First-principles data

La3CuSiSe7 in P6_3
functional: DFT (r2SCAN)
remark: signs depend on the cell's orientation
second-harmonic coefficient (d31): 5.46 pm/V
second-harmonic coefficient (d33): -1.13 pm/V

caesium iodate in Pmn2_1
functional: hybrid DFT (HSE06)
electronic permittivity: 3.07
refractive index: 1.75
birefringence: 0.074
reflectance below the gap: 0.075
electronic polarisability: 10.0 Å³ per formula unit

Nb3Rh in Pm-3n
functional: DFT (r2SCAN)
superconducting gap: 0.082 meV
London penetration depth: 61 nm
coherence length: 800 nm
Sommerfeld coefficient with phonon enhancement: 6.7 mJ/(K² mol of formula units)
states of both spins at Fermi level: 0.50 per eV per atom
plasma energy: 3.9 eV

zinc hexafluorostannate in R-3
functional: DFT (r2SCAN)
strongest infrared line: 559 cm-1
strongest infrared line's intensity: 663 km/mol
total infrared intensity: 1826 km/mol
highest polar longitudinal frequency: 637 cm-1

B20 FeGe in P213, at 600 K
functional: DFT (r2SCAN)
median free path (heat carriers): 12 nm
median speed (heat carriers): 2.7 km/s
median lifetime (heat carriers): 3.4 ps

Sr2GaVO6 in Fm-3m
functional: DFT (r2SCAN)
strongest infrared line: 194 cm-1
strongest infrared line's intensity: 7744 km/mol
total infrared intensity: 15430 km/mol
highest polar longitudinal frequency: 745 cm-1

Sr4PtO6 in R-3c, temp. 300 K
functional: DFT (r2SCAN)
frequency below which heat is carried in 100 nm grains (50%): 74 cm-1
frequency below which heat is carried in 100 nm grains (90%): 181 cm-1

NiAs-type magnesium telluride, electrons
functional: r2SCAN + spin-orbit coupling
Seebeck coefficient at 300 K (doping 1e+18 per cm³): -398 μV/K
Seebeck coefficient at 300 K (doping 1e+19 per cm³): -208 μV/K
Seebeck coefficient at 300 K (doping 1e+20 per cm³): -66 μV/K

antiperovskite Ca3SnO, electrons
functional: HSE06 + spin-orbit coupling
Seebeck coefficient at 900 K (doping 1e+18 per cm³): -26 μV/K
Seebeck coefficient at 900 K (doping 1e+19 per cm³): -191 μV/K
Seebeck coefficient at 900 K (doping 1e+20 per cm³): -136 μV/K

GeSi7O16 in P3121, electrons
functional: HSE06 + spin-orbit coupling
Seebeck coefficient at 900 K (doping 1e+18 per cm³): -558 μV/K
Seebeck coefficient at 900 K (doping 1e+19 per cm³): -361 μV/K
Seebeck coefficient at 900 K (doping 1e+20 per cm³): -177 μV/K

NiC4O4·4H2O in C2/c
functional: r2SCAN+U+rVV10
remark: without LO-TO splitting
highest zone-center phonon frequency: 3684 cm-1

Li5Pt2H9 in I4/mcm
functional: DFT (r2SCAN)
cohesive energy with spin-orbit coupling: 2.93 eV/atom